Relaxed structures from a DFT study of these cases:
- a Ga vacancy with added 2 H near the interface of pseudomorphic Al0.25Ga0.75N on GaN(0001)
- a Ga vacancy near the interface of pseudomorphic Al0.25Ga0.75N on GaN(0001)

They can include metastable forms and reference structures, such as a clean host or a free molecule. Learned potentials proposed many of the starting structures, and made any amorphous part.

A periodic cell (Al20Ga139H2N160, charge +2, net moment 3 μB), relaxed in r2SCAN:
321
Lattice="12.7344 0 0 0 11.0283 0 0 0 25.7721" pbc="T T T"
N 0.002 1.841 0.716
N 3.185 1.84 0.671
N 6.369 1.842 0.718
N 9.552 1.841 0.673
N 1.591 4.596 0.717
N 4.779 4.596 0.718
N 7.959 4.597 0.718
N 11.145 4.596 0.719
N 0.001 7.354 0.673
N 3.186 7.356 0.718
N 6.37 7.354 0.672
N 9.551 7.355 0.718
N 1.595 10.11 0.716
N 4.776 10.11 0.717
N 7.962 10.11 0.719
N 11.142 10.11 0.718
Ga 1.598 0.924 1.339
Ga 4.771 0.924 1.339
Ga 7.965 0.924 1.34
Ga 11.139 0.924 1.34
Ga 3.184 3.671 1.339
Ga 9.551 3.672 1.342
Ga 1.588 6.438 1.34
Ga 4.782 6.438 1.341
Ga 7.955 6.438 1.343
Ga 11.149 6.438 1.341
Ga 0.002 9.186 1.34
Ga 6.368 9.185 1.341
Ga 0.001 3.677 1.351
Ga 6.369 3.678 1.353
Ga 3.184 9.192 1.351
Ga 9.553 9.191 1.353
N 1.593 0.921 3.294
N 4.773 0.921 3.294
N 7.961 0.92 3.295
N 11.141 0.921 3.295
N 0 3.677 3.302
N 3.184 3.675 3.294
N 6.368 3.678 3.305
N 9.55 3.675 3.298
N 1.59 6.435 3.294
N 4.778 6.436 3.298
N 7.957 6.435 3.301
N 11.143 6.436 3.298
N 0 9.189 3.294
N 3.183 9.191 3.302
N 6.367 9.188 3.298
N 9.551 9.19 3.305
Ga 0.001 1.838 3.925
Ga 3.183 1.839 3.928
Ga 6.367 1.837 3.924
Ga 9.552 1.838 3.928
Ga 1.592 4.596 3.924
Ga 4.773 4.596 3.924
Ga 7.96 4.597 3.929
Ga 11.143 4.596 3.925
Ga 0.001 7.354 3.928
Ga 3.182 7.353 3.924
Ga 6.367 7.353 3.933
Ga 9.551 7.352 3.929
Ga 1.591 10.111 3.925
Ga 4.775 10.111 3.924
Ga 7.958 10.111 3.925
Ga 11.145 10.111 3.925
N 0 1.838 5.883
N 3.182 1.838 5.884
N 6.366 1.836 5.882
N 9.552 1.836 5.885
N 1.591 4.596 5.882
N 4.772 4.595 5.884
N 7.959 4.596 5.896
N 11.144 4.595 5.885
N 0 7.354 5.885
N 3.181 7.353 5.883
N 6.367 7.352 5.897
N 9.549 7.351 5.895
N 1.59 10.11 5.883
N 4.773 10.11 5.883
N 7.958 10.11 5.885
N 11.144 10.11 5.883
Ga 1.59 0.918 6.512
Ga 4.771 0.919 6.508
Ga 7.958 0.92 6.508
Ga 11.145 0.918 6.511
Ga 0.002 3.674 6.51
Ga 3.179 3.674 6.509
Ga 6.361 3.672 6.503
Ga 9.556 3.672 6.505
Ga 1.59 6.432 6.51
Ga 4.767 6.431 6.505
Ga 7.958 6.433 6.516
Ga 11.148 6.431 6.506
Ga 0.001 9.191 6.512
Ga 3.18 9.191 6.509
Ga 6.364 9.197 6.506
Ga 9.552 9.196 6.505
N 1.589 0.918 8.471
N 4.769 0.919 8.468
N 7.958 0.919 8.469
N 11.145 0.918 8.471
N 0 3.674 8.472
N 3.178 3.674 8.468
N 6.359 3.668 8.471
N 9.557 3.669 8.471
N 1.588 6.43 8.47
N 4.764 6.431 8.47
N 7.957 6.432 8.51
N 11.148 6.431 8.471
N -0.001 9.189 8.472
N 3.179 9.19 8.471
N 6.363 9.199 8.472
N 9.553 9.198 8.473
Ga 0.002 1.836 9.101
Ga 3.178 1.838 9.097
Ga 6.361 1.825 9.095
Ga 9.554 1.827 9.094
Ga 1.591 4.594 9.1
Ga 4.763 4.59 9.09
Ga 7.958 4.56 9.059
Ga 11.149 4.593 9.095
Ga 0.006 7.355 9.098
Ga 3.171 7.354 9.095
Ga 6.336 7.368 9.06
Ga 9.578 7.367 9.063
Ga 1.588 10.112 9.102
Ga 4.763 10.115 9.095
Ga 7.958 10.115 9.095
Ga 11.151 10.114 9.101
N -0.001 1.835 11.062
N 3.179 1.838 11.056
N 6.364 1.826 11.056
N 9.551 1.83 11.053
N 1.591 4.597 11.061
N 4.764 4.591 11.05
N 7.959 4.572 11.07
N 11.144 4.597 11.058
N 3.174 7.353 11.055
N 6.348 7.36 11.071
N 9.562 7.356 11.075
N 12.731 7.353 11.058
N 1.586 10.11 11.064
N 4.769 10.111 11.056
N 7.959 10.113 11.058
N 11.145 10.107 11.064
Ga 7.954 6.428 11.348
Ga 1.591 0.918 11.698
Ga 4.763 0.919 11.691
Ga 7.959 0.924 11.696
Ga 11.147 0.918 11.694
Ga 0.005 3.671 11.686
Ga 3.172 3.669 11.696
Ga 6.337 3.657 11.668
Ga 9.577 3.656 11.68
Ga 1.586 6.431 11.693
Ga 4.742 6.418 11.679
Ga 11.163 6.423 11.696
Ga 0.002 9.189 11.699
Ga 3.176 9.191 11.685
Ga 6.362 9.221 11.68
Ga 9.551 9.212 11.687
N 9.575 3.622 13.637
N 6.34 3.656 13.612
N 12.733 3.677 13.637
N 4.771 6.44 13.633
N 3.179 9.188 13.638
N 6.359 9.186 13.635
N 9.55 9.199 13.639
N 1.62 0.937 13.661
N 4.732 0.939 13.655
N 7.989 0.938 13.664
N 11.118 0.934 13.658
N 3.179 3.641 13.66
N 1.554 6.446 13.656
N 11.179 6.448 13.661
N -0.001 9.153 13.664
N 7.903 6.439 14.094
Ga 7.958 4.457 14.23
Al 6.247 7.417 14.21
Ga 0.005 1.84 14.279
Al 3.175 1.841 14.264
Ga 6.351 1.818 14.276
Al 9.562 1.82 14.263
Ga 1.59 4.594 14.278
Ga 4.763 4.591 14.276
Ga 11.152 4.59 14.282
Al 0.014 7.355 14.267
Ga 3.158 7.354 14.276
Ga 9.634 7.4 14.284
Ga 1.59 10.113 14.281
Ga 4.755 10.124 14.275
Ga 7.956 10.115 14.283
Ga 11.158 10.121 14.281
H 7.841 6.425 15.125
N 6.108 7.508 16.094
N 3.18 1.842 16.16
N 9.563 1.826 16.16
N 0.007 1.88 16.235
N 6.357 1.856 16.234
N 7.933 4.275 16.164
N 1.562 4.581 16.236
N 4.802 4.577 16.235
N 11.183 4.583 16.239
N 0.014 7.358 16.16
N 3.172 7.389 16.233
N 1.627 10.095 16.237
N 4.737 10.104 16.233
N 7.997 10.097 16.241
N 11.128 10.105 16.236
N 9.669 7.459 16.252
H 8.854 6.967 16.627
Al 0.014 3.674 16.848
Al 3.181 9.192 16.847
Ga 1.599 0.923 16.851
Ga 4.749 0.926 16.858
Ga 7.967 0.935 16.855
Ga 11.161 0.927 16.856
Al 6.306 3.638 16.877
Ga 9.611 3.644 16.881
Ga 3.169 3.665 16.853
Ga 1.585 6.433 16.856
Ga 4.734 6.407 16.884
Ga 11.212 6.424 16.88
Ga 0.012 9.189 16.854
Ga 6.372 9.249 16.885
Al 9.572 9.256 16.875
N 0.003 3.681 18.734
N 6.357 3.675 18.746
N 3.186 9.192 18.733
N 9.557 9.208 18.749
N 1.627 0.942 18.802
N 4.74 0.943 18.805
N 7.995 0.945 18.804
N 11.117 0.943 18.805
N 3.185 3.642 18.803
N 9.565 3.636 18.814
N 1.561 6.454 18.804
N 4.8 6.451 18.814
N 11.191 6.453 18.816
N 0.004 9.155 18.805
N 6.368 9.17 18.815
N 7.936 6.458 19.029
Al 3.181 1.843 19.419
Ga 6.365 1.837 19.429
Al 9.559 1.832 19.424
Ga 0.007 1.85 19.422
Ga 1.588 4.594 19.423
Ga 4.774 4.591 19.438
Ga 7.957 4.552 19.42
Ga 11.161 4.593 19.436
Al 0.014 7.36 19.427
Ga 3.173 7.367 19.427
Al 6.323 7.384 19.427
Ga 9.599 7.388 19.434
Ga 1.601 10.112 19.42
Ga 4.758 10.118 19.428
Ga 7.97 10.117 19.437
Ga 11.154 10.118 19.43
N 3.186 1.842 21.301
N 9.554 1.84 21.304
N 0.006 7.357 21.305
N 6.365 7.359 21.308
N 0.004 1.88 21.371
N 6.369 1.877 21.374
N 1.561 4.58 21.372
N 4.808 4.578 21.379
N 7.929 4.573 21.375
N 11.18 4.58 21.378
N 3.185 7.394 21.373
N 9.561 7.397 21.382
N 1.628 10.094 21.369
N 4.744 10.094 21.373
N 7.995 10.096 21.379
N 11.116 10.096 21.375
Ga 1.601 0.926 21.983
Ga 4.767 0.927 21.988
Ga 7.969 0.929 21.991
Ga 11.142 0.928 21.988
Al 0.005 3.678 21.987
Ga 3.182 3.669 21.988
Al 6.364 3.675 21.988
Ga 9.559 3.667 21.989
Ga 1.588 6.439 21.988
Ga 4.777 6.437 21.99
Ga 7.956 6.44 21.983
Ga 11.161 6.439 21.992
Ga 0.006 9.187 21.987
Al 3.184 9.194 21.986
Ga 6.369 9.194 21.991
Al 9.557 9.202 21.991
N 1.629 0.942 23.933
N 4.742 0.942 23.935
N 7.996 0.942 23.937
N 11.11 0.942 23.935
N 3.185 3.638 23.935
N 9.553 3.639 23.936
N 0.002 3.679 23.872
N 6.37 3.679 23.872
N 1.559 6.456 23.936
N 4.812 6.456 23.936
N 7.927 6.456 23.931
N 11.18 6.456 23.938
N 0.002 9.153 23.935
N 3.185 9.193 23.872
N 6.369 9.153 23.936
N 9.553 9.193 23.874
Ga 0.003 1.845 24.541
Al 3.185 1.84 24.549
Ga 6.369 1.845 24.543
Ga 1.59 4.595 24.542
Ga 4.781 4.595 24.542
Ga 7.957 4.596 24.542
Ga 11.15 4.595 24.543
Ga 3.185 7.36 24.542
Al 6.37 7.354 24.55
Ga 9.553 7.359 24.542
Ga 1.598 10.11 24.541
Ga 4.772 10.11 24.542
Ga 7.965 10.11 24.544
Ga 11.142 10.11 24.542
Al 9.553 1.84 24.551
Al 0.003 7.356 24.551

A periodic cell (Al20Ga139H2N160, charge +1), relaxed in r2SCAN:
321
Lattice="12.7344 0 0 0 11.0283 0 0 0 25.7721" pbc="T T T"
N 0 1.84 0.715
N 3.183 1.838 0.67
N 6.367 1.841 0.714
N 9.551 1.839 0.668
N 1.59 4.594 0.715
N 4.777 4.594 0.713
N 7.957 4.595 0.712
N 11.143 4.595 0.713
N -0.001 7.352 0.669
N 3.184 7.354 0.714
N 6.367 7.352 0.666
N 9.55 7.354 0.712
N 1.593 10.108 0.715
N 4.774 10.108 0.714
N 7.96 10.108 0.713
N 11.14 10.109 0.714
Ga 1.597 0.922 1.339
Ga 4.77 0.922 1.338
Ga 7.965 0.923 1.337
Ga 11.138 0.923 1.338
Ga 0 3.676 1.35
Ga 3.183 3.67 1.338
Ga 6.368 3.676 1.349
Ga 9.551 3.671 1.338
Ga 1.586 6.436 1.338
Ga 4.781 6.436 1.337
Ga 7.954 6.437 1.337
Ga 11.147 6.437 1.338
Ga 0 9.185 1.338
Ga 3.183 9.19 1.35
Ga 6.367 9.184 1.337
Ga 9.551 9.19 1.349
N 1.594 0.92 3.295
N 4.774 0.92 3.294
N 7.962 0.92 3.293
N 11.141 0.92 3.294
N 0 3.676 3.302
N 3.185 3.674 3.294
N 6.368 3.676 3.301
N 9.551 3.674 3.294
N 1.591 6.434 3.295
N 4.778 6.434 3.294
N 7.958 6.434 3.294
N 11.145 6.434 3.294
N 0.001 9.188 3.295
N 3.185 9.19 3.302
N 6.368 9.188 3.294
N 9.551 9.19 3.301
Ga 0.001 1.837 3.932
Ga 3.184 1.837 3.935
Ga 6.368 1.836 3.931
Ga 9.552 1.838 3.935
Ga 1.593 4.595 3.932
Ga 4.775 4.595 3.932
Ga 7.961 4.595 3.932
Ga 11.142 4.595 3.932
Ga 0.001 7.352 3.935
Ga 3.184 7.35 3.932
Ga 6.368 7.351 3.935
Ga 9.552 7.351 3.932
Ga 1.592 10.109 3.932
Ga 4.777 10.109 3.931
Ga 7.959 10.109 3.931
Ga 11.144 10.109 3.932
N 0.003 1.838 5.887
N 3.186 1.838 5.889
N 6.369 1.837 5.887
N 9.553 1.838 5.888
N 1.595 4.595 5.887
N 4.777 4.595 5.887
N 7.961 4.595 5.887
N 11.144 4.595 5.887
N 0.003 7.352 5.889
N 3.186 7.352 5.887
N 6.37 7.352 5.889
N 9.553 7.352 5.887
N 1.594 10.109 5.887
N 4.778 10.109 5.887
N 7.961 10.109 5.886
N 11.145 10.109 5.887
Ga 1.594 0.918 6.525
Ga 4.778 0.918 6.524
Ga 7.962 0.918 6.524
Ga 11.146 0.919 6.524
Ga 0.003 3.676 6.524
Ga 3.186 3.676 6.524
Ga 6.37 3.676 6.524
Ga 9.553 3.676 6.525
Ga 1.595 6.432 6.525
Ga 4.778 6.432 6.524
Ga 7.963 6.433 6.525
Ga 11.145 6.433 6.525
Ga 0.003 9.19 6.524
Ga 3.187 9.19 6.524
Ga 6.37 9.19 6.524
Ga 9.554 9.19 6.524
N 1.594 0.918 8.479
N 4.778 0.918 8.479
N 7.961 0.918 8.478
N 11.146 0.919 8.478
N 0.003 3.676 8.48
N 3.186 3.676 8.478
N 6.37 3.675 8.481
N 9.553 3.676 8.479
N 1.596 6.433 8.479
N 4.778 6.433 8.479
N 7.962 6.433 8.479
N 11.146 6.433 8.479
N 0.004 9.19 8.479
N 3.187 9.19 8.481
N 6.37 9.19 8.479
N 9.554 9.19 8.48
Ga 0.003 1.836 9.116
Ga 3.186 1.837 9.115
Ga 6.369 1.835 9.116
Ga 9.553 1.837 9.113
Ga 1.596 4.595 9.117
Ga 4.776 4.594 9.115
Ga 7.962 4.595 9.117
Ga 11.145 4.595 9.116
Ga 3.187 7.35 9.117
Ga 0.004 7.352 9.114
Ga 6.37 7.351 9.113
Ga 9.554 7.351 9.117
Ga 1.594 10.109 9.117
Ga 4.779 10.108 9.117
Ga 7.961 10.109 9.115
Ga 11.148 10.11 9.115
N 0.004 1.836 11.072
N 3.187 1.837 11.067
N 6.369 1.833 11.071
N 9.553 1.837 11.066
N 1.597 4.596 11.072
N 4.775 4.596 11.07
N 7.963 4.596 11.074
N 11.144 4.596 11.071
N 3.189 7.349 11.073
N 0.005 7.353 11.067
N 6.372 7.352 11.067
N 9.555 7.35 11.074
N 1.595 10.11 11.073
N 4.782 10.109 11.073
N 7.96 10.111 11.071
N 11.151 10.112 11.07
Ga 1.597 0.92 11.712
Ga 4.776 0.918 11.712
Ga 7.963 0.92 11.711
Ga 11.146 0.921 11.71
Ga 0.004 3.676 11.7
Ga 3.186 3.673 11.712
Ga 6.367 3.672 11.696
Ga 9.556 3.673 11.707
Ga 1.596 6.434 11.712
Ga 4.782 6.432 11.71
Ga 7.961 6.434 11.709
Ga 11.151 6.434 11.707
Ga 0.005 9.189 11.711
Ga 3.188 9.189 11.703
Ga 6.372 9.187 11.71
Ga 9.556 9.194 11.696
N 0.001 3.678 13.647
N 6.365 3.672 13.643
N 9.556 9.196 13.643
N 1.625 0.936 13.671
N 4.745 0.933 13.671
N 7.992 0.938 13.671
N 11.115 0.94 13.669
N 3.184 3.639 13.671
N 9.553 3.64 13.668
N 4.812 6.447 13.669
N 7.938 6.447 13.678
N 1.567 6.451 13.671
N 11.179 6.453 13.669
N 0.005 9.155 13.671
N 3.189 9.188 13.65
N 6.375 9.153 13.67
Ga 0.004 1.84 14.286
Al 3.185 1.836 14.276
Ga 6.366 1.833 14.286
Al 9.554 1.837 14.274
Ga 1.593 4.596 14.287
Ga 4.775 4.593 14.289
Ga 7.957 4.591 14.26
Ga 11.144 4.596 14.283
Ga 3.193 7.349 14.292
Al 6.378 7.346 14.288
Al 0.008 7.353 14.274
Ga 9.556 7.357 14.26
Ga 1.598 10.108 14.288
Ga 4.782 10.103 14.292
Ga 7.963 10.11 14.289
Ga 11.15 10.114 14.284
N 3.181 1.84 16.17
N 9.552 1.838 16.169
N 0.003 1.88 16.243
N 6.358 1.86 16.242
N 7.912 4.472 16.218
N 1.556 4.58 16.244
N 4.798 4.574 16.247
N 11.17 4.581 16.243
N 0.002 7.356 16.169
N 3.173 7.384 16.247
N 6.262 7.415 16.151
N 9.638 7.457 16.217
N 1.626 10.093 16.245
N 4.742 10.098 16.247
N 7.994 10.1 16.247
N 11.127 10.109 16.241
H 7.848 5.426 16.577
H 8.779 7.037 16.578
Al 0.002 3.677 16.846
Al 3.187 9.187 16.847
Ga 1.598 0.923 16.851
Ga 4.761 0.918 16.855
Ga 7.961 0.927 16.852
Ga 11.145 0.932 16.851
Al 6.323 3.641 16.857
Ga 3.175 3.67 16.852
Ga 9.572 3.655 16.861
Ga 1.586 6.436 16.854
Ga 4.794 6.435 16.86
Ga 11.175 6.428 16.862
Ga 0.007 9.187 16.851
Ga 6.379 9.174 16.861
Al 9.566 9.247 16.856
N 6.356 3.672 18.741
N 12.729 3.68 18.737
N 3.181 9.191 18.739
N 9.552 9.202 18.74
N 1.621 0.941 18.807
N 4.737 0.942 18.809
N 7.989 0.942 18.808
N 11.109 0.943 18.807
N 3.177 3.64 18.808
N 9.549 3.638 18.808
N 1.552 6.453 18.808
N 4.794 6.452 18.814
N 11.176 6.456 18.808
N 6.362 9.166 18.814
N 12.733 9.155 18.807
N 7.921 6.456 18.951
Ga -0.001 1.848 19.413
Al 3.179 1.841 19.413
Ga 6.362 1.841 19.418
Al 9.549 1.838 19.414
Ga 1.581 4.595 19.415
Ga 4.773 4.595 19.416
Ga 7.947 4.595 19.394
Ga 11.145 4.595 19.415
Al -0.001 7.357 19.415
Ga 3.175 7.361 19.415
Al 6.356 7.358 19.393
Ga 9.545 7.363 19.395
Ga 1.596 10.109 19.413
Ga 4.763 10.111 19.415
Ga 7.96 10.11 19.416
Ga 11.141 10.112 19.417
N 3.179 1.841 21.302
N 9.549 1.839 21.302
N 6.355 7.359 21.308
N 12.732 7.355 21.302
N 6.363 1.875 21.373
N 12.732 1.879 21.37
N 1.555 4.578 21.371
N 4.803 4.577 21.372
N 7.923 4.572 21.373
N 11.173 4.578 21.371
N 3.177 7.392 21.372
N 9.553 7.396 21.374
N 1.622 10.093 21.37
N 4.737 10.094 21.373
N 7.989 10.095 21.373
N 11.109 10.095 21.372
Ga 1.595 0.924 21.975
Ga 4.763 0.925 21.976
Ga 7.963 0.926 21.976
Ga 11.136 0.926 21.976
Ga 3.178 3.669 21.976
Al 6.359 3.674 21.973
Ga 9.55 3.669 21.972
Al 12.733 3.677 21.976
Ga 1.581 6.438 21.976
Ga 4.772 6.438 21.973
Ga 7.947 6.441 21.958
Ga 11.149 6.439 21.973
Al 3.179 9.192 21.976
Ga 6.362 9.19 21.974
Al 9.55 9.198 21.974
Ga 12.733 9.185 21.976
N 1.624 0.94 23.932
N 4.738 0.94 23.932
N 7.992 0.94 23.932
N 11.106 0.94 23.931
N 3.181 3.637 23.932
N 9.548 3.638 23.93
N 6.365 3.677 23.867
N 12.732 3.677 23.869
N 1.554 6.454 23.932
N 4.807 6.454 23.931
N 7.922 6.454 23.924
N 11.174 6.455 23.931
N 3.181 9.191 23.869
N 6.365 9.152 23.931
N 9.549 9.191 23.868
N 12.732 9.152 23.932
Al 3.181 1.839 24.543
Ga 6.365 1.842 24.532
Al 9.549 1.838 24.541
Ga 12.733 1.843 24.534
Ga 1.586 4.594 24.534
Ga 4.776 4.593 24.532
Ga 7.953 4.596 24.53
Ga 11.145 4.594 24.532
Ga 3.18 7.358 24.533
Al 6.366 7.352 24.538
Ga 9.547 7.357 24.53
Al 12.733 7.354 24.542
Ga 1.593 10.108 24.534
Ga 4.768 10.108 24.533
Ga 7.961 10.108 24.532
Ga 11.138 10.108 24.533

A periodic cell (Al20Ga139H2N160, charge +1, net moment 2 μB), relaxed in r2SCAN:
321
Lattice="12.7344 0 0 0 11.0283 0 0 0 25.7721" pbc="T T T"
N 0.001 1.84 0.717
N 3.184 1.838 0.671
N 6.368 1.84 0.718
N 9.551 1.838 0.672
N 1.591 4.594 0.717
N 4.778 4.595 0.717
N 7.958 4.595 0.717
N 11.145 4.595 0.718
N 0.001 7.353 0.672
N 3.184 7.354 0.717
N 6.368 7.352 0.671
N 9.551 7.354 0.717
N 1.594 10.108 0.716
N 4.775 10.108 0.717
N 7.961 10.108 0.718
N 11.142 10.109 0.717
Ga 1.597 0.922 1.344
Ga 4.77 0.922 1.344
Ga 7.965 0.922 1.345
Ga 11.138 0.922 1.345
Ga 3.184 3.67 1.344
Ga 9.551 3.67 1.345
Ga 1.587 6.436 1.344
Ga 4.781 6.437 1.345
Ga 7.954 6.437 1.345
Ga 11.148 6.437 1.345
Ga 0.001 9.185 1.344
Ga 6.368 9.184 1.345
Ga 0.001 3.676 1.356
Ga 6.368 3.676 1.356
Ga 3.184 9.191 1.356
Ga 9.552 9.19 1.356
N 1.593 0.92 3.297
N 4.774 0.92 3.297
N 7.961 0.92 3.298
N 11.141 0.92 3.298
N 0 3.677 3.305
N 3.184 3.675 3.297
N 6.367 3.677 3.305
N 9.551 3.675 3.298
N 1.59 6.435 3.298
N 4.778 6.435 3.298
N 7.957 6.435 3.298
N 11.144 6.435 3.298
N 0 9.188 3.297
N 3.184 9.191 3.305
N 6.367 9.188 3.298
N 9.551 9.19 3.305
Ga 0 1.838 3.934
Ga 3.184 1.838 3.937
Ga 6.367 1.838 3.934
Ga 9.551 1.839 3.938
Ga 1.593 4.596 3.934
Ga 4.775 4.596 3.935
Ga 7.96 4.596 3.935
Ga 11.142 4.596 3.935
Ga 0 7.353 3.938
Ga 3.184 7.352 3.934
Ga 6.367 7.353 3.938
Ga 9.551 7.352 3.935
Ga 1.591 10.11 3.934
Ga 4.777 10.11 3.934
Ga 7.959 10.11 3.935
Ga 11.144 10.11 3.935
N 0 1.838 5.889
N 3.183 1.838 5.891
N 6.367 1.839 5.889
N 9.551 1.839 5.892
N 1.592 4.596 5.889
N 4.775 4.596 5.89
N 7.959 4.596 5.891
N 11.142 4.596 5.891
N 0 7.353 5.892
N 3.184 7.352 5.889
N 6.367 7.353 5.893
N 9.551 7.352 5.891
N 1.591 10.11 5.889
N 4.776 10.11 5.889
N 7.959 10.11 5.89
N 11.143 10.11 5.89
Ga 1.591 0.919 6.523
Ga 4.775 0.92 6.522
Ga 7.959 0.92 6.522
Ga 11.143 0.92 6.523
Ga 0 3.676 6.523
Ga 3.183 3.677 6.522
Ga 6.367 3.677 6.523
Ga 9.551 3.677 6.524
Ga 1.592 6.433 6.523
Ga 4.775 6.434 6.523
Ga 7.959 6.434 6.525
Ga 11.142 6.434 6.524
Ga 0 9.191 6.523
Ga 3.183 9.191 6.522
Ga 6.367 9.191 6.523
Ga 9.551 9.191 6.523
N 1.591 0.92 8.479
N 4.775 0.92 8.478
N 7.959 0.92 8.479
N 11.143 0.92 8.48
N -0.001 3.677 8.482
N 3.182 3.676 8.478
N 6.367 3.677 8.483
N 9.55 3.678 8.482
N 1.591 6.433 8.479
N 4.774 6.434 8.481
N 7.959 6.434 8.483
N 11.141 6.434 8.482
N 0 9.191 8.479
N 3.182 9.191 8.48
N 6.367 9.191 8.481
N 9.551 9.191 8.483
Ga 0 1.838 9.112
Ga 3.182 1.839 9.109
Ga 6.367 1.836 9.111
Ga 9.551 1.838 9.109
Ga 1.592 4.596 9.112
Ga 4.772 4.595 9.108
Ga 7.959 4.596 9.113
Ga 11.142 4.596 9.112
Ga 0 7.354 9.109
Ga 3.181 7.353 9.109
Ga 6.366 7.353 9.109
Ga 9.551 7.352 9.113
Ga 1.59 10.111 9.112
Ga 4.774 10.112 9.108
Ga 7.959 10.112 9.108
Ga 11.145 10.112 9.111
N 0 1.837 11.071
N 3.182 1.838 11.066
N 6.366 1.834 11.07
N 9.551 1.839 11.066
N 1.593 4.597 11.071
N 4.77 4.594 11.067
N 7.96 4.597 11.078
N 11.14 4.597 11.072
N 0 7.354 11.066
N 3.18 7.351 11.068
N 6.366 7.353 11.071
N 9.55 7.351 11.078
N 1.589 10.111 11.071
N 4.774 10.113 11.068
N 7.959 10.115 11.068
N 11.147 10.113 11.071
Ga 1.592 0.92 11.704
Ga 4.771 0.921 11.702
Ga 7.96 0.923 11.703
Ga 11.143 0.922 11.704
Ga 0 3.676 11.694
Ga 3.18 3.673 11.704
Ga 6.361 3.673 11.688
Ga 9.553 3.673 11.701
Ga 1.589 6.434 11.703
Ga 4.769 6.43 11.69
Ga 7.957 6.435 11.697
Ga 11.148 6.434 11.701
Ga 0.001 9.19 11.704
Ga 3.182 9.191 11.692
Ga 6.366 9.198 11.69
Ga 9.552 9.197 11.688
N 6.362 3.673 13.642
N 12.732 3.678 13.646
N 3.185 9.189 13.645
N 9.553 9.197 13.642
N 1.622 0.937 13.668
N 4.742 0.936 13.667
N 7.99 0.939 13.669
N 11.113 0.94 13.668
N 3.181 3.639 13.669
N 9.55 3.641 13.669
N 4.798 6.445 13.654
N 1.56 6.451 13.668
N 7.93 6.451 13.689
N 11.174 6.453 13.669
N 0.001 9.156 13.669
N 6.369 9.165 13.654
Ga 7.954 4.587 14.249
Al 6.357 7.358 14.206
Ga 9.557 7.361 14.249
Ga 0.002 1.84 14.28
Al 3.181 1.837 14.267
Ga 6.363 1.833 14.276
Al 9.553 1.837 14.267
Ga 1.59 4.595 14.279
Ga 4.77 4.592 14.276
Ga 11.143 4.596 14.277
Al 0.004 7.355 14.266
Ga 3.181 7.351 14.274
Ga 1.594 10.11 14.281
Ga 4.774 10.11 14.274
Ga 7.961 10.113 14.276
Ga 11.149 10.116 14.277
N 6.176 7.462 16.096
N 3.181 1.835 16.165
N 9.553 1.837 16.166
N 0.004 1.879 16.24
N 6.36 1.857 16.239
N 7.912 4.473 16.219
N 1.558 4.578 16.24
N 4.799 4.568 16.241
N 11.171 4.581 16.242
N 0.004 7.356 16.165
N 3.179 7.384 16.238
N 9.636 7.455 16.218
N 1.628 10.091 16.241
N 4.744 10.091 16.238
N 7.997 10.099 16.241
N 11.127 10.106 16.238
H 7.874 5.43 16.567
H 8.789 7.009 16.568
Ga 1.597 0.92 16.847
Ga 4.76 0.92 16.848
Ga 7.966 0.931 16.85
Ga 11.148 0.931 16.847
Al 0.004 3.675 16.843
Ga 3.17 3.662 16.849
Ga 1.583 6.432 16.848
Ga 0.009 9.188 16.848
Al 3.184 9.187 16.843
Al 6.322 3.634 16.855
Ga 9.58 3.648 16.858
Ga 4.746 6.403 16.869
Ga 11.185 6.425 16.858
Ga 6.38 9.229 16.869
Al 9.57 9.251 16.855
N 6.36 3.669 18.738
N 12.733 3.678 18.734
N 3.185 9.188 18.734
N 9.555 9.2 18.738
N 1.625 0.939 18.803
N 4.739 0.938 18.803
N 7.993 0.939 18.806
N 11.113 0.941 18.803
N 3.182 3.638 18.804
N 9.555 3.633 18.805
N 4.8 6.447 18.809
N 1.558 6.451 18.803
N 11.183 6.452 18.805
N 0.002 9.152 18.804
N 6.368 9.162 18.809
N 7.932 6.449 19.032
Ga 0.004 1.847 19.415
Al 3.18 1.838 19.414
Ga 6.363 1.833 19.421
Al 9.556 1.83 19.417
Ga 7.953 4.541 19.426
Ga 1.585 4.591 19.416
Ga 4.775 4.586 19.425
Ga 11.153 4.59 19.422
Al 0.009 7.356 19.416
Ga 3.172 7.362 19.419
Al 6.319 7.38 19.423
Ga 9.596 7.385 19.426
Ga 1.599 10.109 19.415
Ga 4.759 10.113 19.419
Ga 7.969 10.111 19.426
Ga 11.15 10.115 19.42
N 3.184 1.838 21.299
N 9.553 1.837 21.3
N 0.002 7.353 21.3
N 6.363 7.355 21.305
N 0.002 1.877 21.369
N 6.367 1.874 21.371
N 1.559 4.576 21.369
N 4.808 4.574 21.373
N 7.927 4.569 21.379
N 11.176 4.577 21.371
N 3.184 7.39 21.37
N 9.558 7.394 21.378
N 1.627 10.09 21.368
N 4.743 10.09 21.37
N 7.994 10.092 21.374
N 11.113 10.092 21.37
Ga 1.599 0.922 21.98
Ga 4.766 0.923 21.983
Ga 7.967 0.926 21.985
Ga 11.14 0.924 21.982
Al 0.003 3.675 21.981
Ga 3.18 3.666 21.983
Al 6.361 3.67 21.986
Ga 9.558 3.664 21.987
Ga 1.586 6.436 21.983
Ga 4.775 6.432 21.986
Ga 7.954 6.437 21.981
Ga 11.159 6.435 21.987
Ga 0.003 9.183 21.982
Al 3.183 9.19 21.982
Ga 6.368 9.191 21.986
Al 9.555 9.199 21.986
N 1.627 0.939 23.931
N 4.741 0.939 23.933
N 7.995 0.94 23.934
N 11.109 0.939 23.933
N 3.184 3.636 23.933
N 9.552 3.636 23.934
N 0.001 3.676 23.869
N 6.367 3.676 23.872
N 1.558 6.453 23.933
N 4.811 6.453 23.933
N 7.925 6.453 23.93
N 11.179 6.453 23.934
N 0.001 9.15 23.932
N 3.184 9.19 23.869
N 6.368 9.15 23.933
N 9.552 9.191 23.872
Ga 0.002 1.843 24.541
Al 3.184 1.838 24.549
Ga 6.367 1.841 24.543
Ga 1.588 4.593 24.541
Ga 4.779 4.592 24.542
Ga 7.956 4.593 24.542
Ga 11.149 4.592 24.543
Al 0.002 7.353 24.55
Ga 3.183 7.358 24.541
Al 6.368 7.352 24.549
Ga 9.552 7.357 24.542
Ga 1.597 10.108 24.54
Ga 4.771 10.107 24.542
Ga 7.964 10.108 24.543
Ga 11.141 10.108 24.542
Al 9.552 1.837 24.551
